Computed values

| Compound | Symmetry | Functional | Remark | Formation enthalpy [eV per atom] |
|---|---|---|---|---|
| MgCd6SeTe6 | R3m | DFT-HSE06 | - | -0.69 |
| monoclinic H2HgF4 | C2/m | rVV10 | - | -1.55 |
| monoclinic HfSiGe2O8 | C2/m | DFT-PBEsol | - | -2.37 |
| trigonal calcium manganese phosphide CaMn2P2 | P-3m1 | DFT (LDA) | - | -0.72 |
| cubic strontium lanthanum silver germanide SrLaAgGe | F-43m | DFT-HSE06 | - | -0.52 |
| tetragonal LaYIr2B2N2 | P4mm | DFT-PBEsol | - | -1.18 |
| trigonal strontium lead sulfide Sr2PbS3 | P-3m1 | DFT-PBEsol | - | -1.65 |
| triclinic Li2Na2ZrS3Se | P1 | PET-OMat-S (machine-learned potential) | - | -1.25 |
| Ca2MgSbBi | Cmc21 | PET-OMAD-S+D3(BJ) (machine-learned potential) | - | -0.88 |
| cubic hafnium zirconium carbide HfZr3C4 | Pm-3m | DFT-PBEsol | - | -0.95 |
| rhombohedral indium aluminum arsenide In3Al4As7 | R3m | mBEEF | doubtful: it includes the strain energy of another functional's geometry | -0.49 |
| InSnSb | F-43m | PET-OMat-S (machine-learned potential) | - | 0.15 |
| trigonal PbAu2ZnGa intermetallic | P3m1 | PET-MAD-S 1.6 (machine-learned potential) | doubtful: it relaxed to a cell whose proportions differ from the given one's by over 8% | -0.11 |
| Ca2Zn2OSe2F2 | I4/mmm | SevenNet-l3i5 (machine-learned potential) | - | -2.08 |
| tetragonal Li2AlBSe4 | I-4 | DFT (LDA) | - | -0.81 |
| ZrV | P4/nmm | DFT-HSE06 | - | 0.09 |
| orthorhombic Sc2Cd intermetallic | Cmcm | DFT-r2SCAN | - | -0.23 |
| trigonal RuIr2 intermetallic | P-3m1 | PET-OMAD-S (machine-learned potential) | - | 0.00 |
| tetragonal AlPN2 | P-4m2 | PET-OMat-S (machine-learned potential) | - | -0.13 |
| tetragonal NiSiP2 | P-4m2 | DFT-PBEsol | - | -0.31 |
| Bi3SbNb4O16 | P1 | DFT-r2SCAN | - | -2.29 |
| rhombohedral zirconium niobium phosphide ZrNbP2 | R3m | DFT-PBEsol | - | -1.17 |
| monoclinic copper tantalum niobium oxide Cu4Ta3NbO12 | C2 | r²SCAN+D3(BJ) | - | -2.22 |
| cubic strontium calcium sulfide Sr3CaS4 | Pm-3m | RPA@r²SCAN | - | -2.53 |
| orthorhombic rubidium platinum telluride Rb2Pt3Te4 | Fmmm | PET-MAD-S 1.6 (machine-learned potential) | - | -0.68 |
| tetragonal calcium nickel carbide CaNiC | P4_2/mmc | DFT-PBEsol | - | 0.01 |
| tetragonal strontium copper indium silicide Sr2Cu2InSi | P4mm | r²SCAN+SOC | - | -0.31 |
| Au4BP | P4/mmm | DFT-PBEsol | - | 0.42 |
| monoclinic La2Sn2S3OCl2 | Pm | DFT-HSE06 | - | -1.84 |
| trigonal BaSr3Al8 intermetallic | P3m1 | DFT-HSE06 | doubtful: it includes the strain energy of another functional's geometry | -0.23 |
| tetragonal TiNbIr6 intermetallic | P4/mmm | DFT-PBEsol | - | -0.68 |
| tetragonal copper arsenide Cu4As | I4/m | DFT-PBEsol | - | 0.03 |